{"formula": "NiPtSi2", "sg": "No. 31", "case": "-1.6% isotropic strain within the (100) plane", "xc": "AM05", "density of electronic states g(E) within roughly 0.2 eV on either side of the Fermi level [states/eV per atom]": 0.267}
{"formula": "Si4TiWZr2", "sg": "No. 6", "case": "uniaxial [100] strain of -2.4%, laterally clamped", "xc": "r2SCAN", "density of electronic states g(E) within roughly 0.2 eV on either side of the Fermi level [states/eV per atom]": 0.479, "E_strained − E_unstrained [meV/atom]": 10.42, "uniaxial stress (tension positive) [GPa]": -8.783}
{"formula": "PtSn2", "sg": "No. 225", "case": "in the PtAl2 lattice", "xc": "r2SCAN", "density of electronic states g(E) within roughly 0.2 eV on either side of the Fermi level [states/eV per atom]": 0.239, "mean Fermi speed [10⁵ m/s]": 8.125}
{"formula": "Ga2La", "sg": "No. 191", "case": "+1% isotropic strain within the (0001) plane", "xc": "revPBE+D3(BJ)", "density of electronic states g(E) within roughly 0.2 eV on either side of the Fermi level [states/eV per atom]": 0.497, "mean Fermi speed [10⁵ m/s]": 5.199, "E_strained − E_unstrained [meV/atom]": 2.564, "mean in-plane normal stress in the tension-positive convention [GPa]": 1.711}
{"formula": "PdSe2", "sg": "No. 194", "case": "under an applied pressure of 3 GPa", "xc": "AM05", "density of electronic states g(E) within roughly 0.2 eV on either side of the Fermi level [states/eV per atom]": 0.562}
{"formula": "W3NbC4", "sg": "P4/mmm", "xc": "rev-vdW-DF2", "density of electronic states g(E) within roughly 0.2 eV on either side of the Fermi level [states/eV per atom]": 0.483}
{"formula": "FeNiPdPt", "sg": "No. 47", "xc": "rSCAN", "density of electronic states g(E) within roughly 0.2 eV on either side of the Fermi level [states/eV per atom]": 0.571, "mean Fermi speed [10⁵ m/s]": 3.905, "spin polarisation of the electronic states near the Fermi level [%]": -55.22, "largest on-site spin moment [μB]": 3.601}
{"formula": "BiInOTe", "sg": "No. 129", "xc": "PBEsol", "density of electronic states g(E) within roughly 0.2 eV on either side of the Fermi level [states/eV per atom]": 0.409}